First-principles data

Calculations on CrN2 (P6_3/mmc, no. 194) with DFT-HSE06 yield a computed minimum vertical gap between the valence and conduction bands of 0.72 eV.
With DFT-r2SCAN, we obtain for ZnTi3O (P4/mbm, no. 127) an E_f of -1.26 eV per atom.
Calculations on W3Nb (Fm-3m, no. 225) with the Boltzmann equation for a metal (r²SCAN, scaled by Ziman's formula, with PBEsol's spin-orbit correction) yield a phonon-limited electrical resistivity at 77 K from the Ziman formula of 0.65 μΩ·cm.
With r²SCAN+rVV10, we obtain for a (10-10)-oriented surface of Zn4NaSb3 (P6_3/mmc, no. 194) a surface energy γ of 0.47 J/m^2.
Calculations on ZnZr6Te2 (P-62m, no. 189) with phonons alone in r²SCAN, at 300 K yield an electron λ_mfp (300 K, r2SCAN) of 5.1 nm.
With DFT-r2SCAN, we obtain for In4PdSr (Cmcm, no. 63) a V/N of 24.7 Å^3/atom.
With r²SCAN+rVV10, we obtain for Sr3Ra3Sb2N2 (P6_3/mmc, no. 194) a bulk elastic modulus of 41 GPa.
Calculations on K2AuGa (R3m) with DFT-r2SCAN yield a smallest principal plasma frequency ħω_p of 3.26 eV, a ratio of the second-largest to the largest principal plasma energy of 1, a flat-surface solar absorptance of 33 %, a daylight transmittance at a film thickness of 10 nm of 53 %, a Q_LSP (−ε′/ε″) at 633 nm of 0.34 and an optical reflectance for 633 nm light of 54 %.
Calculations on SbNS2F6 (C2/m, no. 12) with rev-vdW-DF2 yield an E_f of -1.54 eV per atom.
Calculations on Y2Mo3Ge4 (P21/c) with DFT-r2SCAN yield a bulk elastic modulus of 151 GPa.
Calculations on ν-DyBO3 (P-1, no. 2) with r²SCAN0 (remark: 4f levels left out) yield a computed minimum vertical gap between the valence and conduction bands of 8.48 eV.
With r²SCAN+rVV10, we obtain for InSe (Pnnm) an E_f of -0.64 eV per atom. When InSe (phase not stated) is measured, the formation enthalpy is -118 kJ/mol, or -0.6115 eV/atom (powder, 298.15 K, uncertainty 13 kJ/mol, auxiliary data not documented, oxygen combustion calorimetry).
With BSE on r²SCAN, we obtain for Sr3Ge2O7 (I4/mmm, no. 139) (element: O, site: O1) an energy of the first O K-edge peak below the conduction band minimum (BSE) of -1.1 eV and a linear dichroism in O K-edge XAS of 4.48 Mb.
With DFT-HSE06, we obtain for MgSr2Ge2O7 (P-42_1m, no. 113) a computed energy band gap of 5.49 eV.
With DFT-r2SCAN, we obtain for ScCu2Se3 (C2/m, no. 12) (remark: without scattering by electrons; metallic, and in good metals electrons carry most of the heat; the lattice part leaves out scattering by electrons, so may be too high) a κ_ph,a (300 K, r2SCAN BTE) of 1.99 W m-1 K-1, a phonon thermal conductivity along b at 300 K from r²SCAN Boltzmann transport calculations of 2.43 W m-1 K-1, a c-axis lattice thermal conductivity at 300 K from the Boltzmann transport equation with r2SCAN of 1.29 W m-1 K-1, a directionally averaged lattice thermal conductivity κ_l at 300 K for a monoisotopic composition (Peierls–Boltzmann equation, r2SCAN) of 1.94 W m-1 K-1 and a phonon thermal conductivity κ_ph in the direction where it is highest, from the Boltzmann equation with r2SCAN at 300 K of 2.43 W m-1 K-1.
With DFT-PBEsol, we obtain for a (112)-oriented surface of Pd2SrAs2 (I4/mmm, no. 139) a surface energy γ of 0.78 J/m^2.
With DFT-r2SCAN, we obtain for Co6Ta2B (Fm-3m, no. 225) a volumetric mass density of 12.05 g cm⁻³, a decomposition energy ΔE_d (compound minus competing phases) of 89 meV per atom, a cohesive energy of 5.77 eV per atom and a DOS at the Fermi level of 0.47 per eV per atom.
Calculations on HgMoO4 (C2/c) with DFT-HSE06 yield a computed energy band gap of 3.44 eV.
With TASK, we obtain for La3In2Ga3O12 (Ia-3d) a computed E_g,dir^TASK − E_g,fund^TASK of 0.00 eV.
Calculations on ScO (Pmmn, no. 59) with isotropic Eliashberg theory in r²SCAN yield a superconducting critical temperature T_c from the isotropic Eliashberg equations of 0.0 K.
With DFT-r2SCAN, we obtain for InAuS2 (P6_3/mmc, no. 194) an E_f of -0.54 eV per atom.
With DFT-r2SCAN, we obtain for SrTeO3 (R-3, no. 148) a bulk elastic modulus of 40 GPa.
Calculations on Al5Cu (Cmcm, no. 63) (spin-orbit: if heavy) with DFT-r2SCAN yield an α²F-weighted log-average phonon energy from r2SCAN, including any correction for SOC of 24.5 meV, a London magnetic penetration depth of the defect-free crystal (r2SCAN plus any SOC correction) of 31 nm, a clean-limit coherence length (r2SCAN, with any SOC correction) of 7886 nm and a product λ⟨ω²⟩ of EPC constant and mean square phonon frequency in r2SCAN, with any SOC correction of 291 meV².
Calculations on In8Pd6Li (Pm-3m, no. 221) with DFT-r2SCAN yield a V/N of 18.4 Å^3/atom.